Calculated properties

1. NiSe2O7 (space group P-1): r2SCAN+U+rVV10 bulk modulus B 45 GPa
2. Zr2VAl3 (space group P4/mmm): r²SCAN bulk modulus B 110 GPa
3. CuMg4Zn4Be6AlTe16 (space group I-4): r²SCAN bulk modulus B 49 GPa
4. Fe7Cu4Si3 (space group Cmmm): r²SCAN bulk modulus B 183 GPa